{"formula": "platinum monoboride", "sg": "#194", "xc": "r²SCAN", "calculated density [g/cm^3]": 15.54, "formation energy with respect to competing phases [meV atom⁻¹]": 280, "atomisation energy per atom [eV/atom]": 5.87, "N(E_F) [per eV per atom]": 0.43, "expt.": "density = 17.25 g/cm³ (hexagonal, theoretical density from lattice)"}
{"formula": "OsBeGe", "sg": "#43", "xc": "r²SCAN", "calculated density [g/cm^3]": 12.31, "formation energy with respect to competing phases [meV atom⁻¹]": 13, "atomisation energy per atom [eV/atom]": 5.42}
{"formula": "rock-salt YP", "sg": "Fm-3m", "xc": "r²SCAN", "calculated density [g/cm^3]": 4.34, "N(E_F) [per eV per atom]": 0.07, "expt.": "density = 4.388 g/cm³ (X-ray)"}
{"formula": "La₅As₂O₁₀(N₃)", "sg": "#12", "xc": "r2SCAN+rVV10", "calculated density [g/cm^3]": 5.61, "formation energy with respect to competing phases [meV atom⁻¹]": 15, "atomisation energy per atom [eV/atom]": 6.19}